Calculated properties

[GGA-PBEsol] GeSi3O8 [C2/m], +0.8% biaxial strain in the (001) plane: direction-averaged hole mass mh (harmonic mean) = 1.267 m_0, strain-induced change in total energy = 1.611 meV/atom, mean biaxial stress (tension positive) = 4.128 GPa
[GGA-PBE] Ni3Si [Pm-3m], +2.4% biaxial strain in the (111) plane (remark: without LO-TO splitting): ω_max(Γ) = 334 1/cm
[GGA-PBE] Cr-Ni-Pb compound CrNi2Pb3 [I41/amd]: max. atomic spin moment ms = 3.130 Bohr magnetons
[GGA-PBE] Sn2ZrS3Se3, two-dimensional crystal: me* = 0.40 m_0
[r²SCAN] ordered Ga0.875Al0.125As [Cm]: direction-averaged hole mass mh (harmonic mean) = 0.107 m_0
[GGA-PBEsol] Y2GeSiO7 [Cm]: me* = 0.47 m_0
[PBE+D3(BJ)] Mg2ZnO3 [P-3m1], +1% biaxial strain in the (0001) plane: me* = 0.30 m_0
[LDA] ordered Cd0.5Zn0.5O [P4/nmm]: electronic density of states near the Fermi level (within about 0.2 eV) = 0.182 states/eV per atom
[GW (G0W0@PBE)] WTeO6 [R-3]: calculated minimum vertical band gap = 3.396 eV
[revTPSS] In2ScBN4 [C2/m] (remark: doubtful: the gap is so narrow that the bands may be inverted): me* = 0.11 m_0
[GGA-PBE] strontium cadmium ruthenium oxide SrCdRuO4 [I4mm]: electronic density of states near the Fermi level (within about 0.2 eV) = 0.456 states/eV per atom, spin polarization near the Fermi level = 11.41 %, max. atomic spin moment ms = 0.158 Bohr magnetons
[LDA+U] tungsten molybdenum oxide W2MoO9 [Cmmm] (remark: doubtful): direction-averaged hole mass mh (harmonic mean) = 1.722 m_0
[MACE-MPA-0 (machine-learned potential)] Ni-Cu-Al compound Ni2Cu3Al3 [P-6m2]: mean atomic volume = 13.2 Å³ per atom
[HSE06] zirconium vanadium selenide Zr2VSe6, two-dimensional crystal: calculated band gap = 0.00 eV
[r²SCAN] Hf-Ni-Sn compound HfNi4Sn [F-43m], biaxially strained by +2% in the (001) plane: electronic density of states near the Fermi level (within about 0.2 eV) = 0.855 states/eV per atom, strain-induced change in total energy = 8.019 meV/atom, mean biaxial stress (tension positive) = 4.757 GPa
[MACE-MPA-0 (machine-learned potential)] Pd-Ni-In compound PdNi3In2 [P-6m2]: mean atomic volume = 16.7 Å³ per atom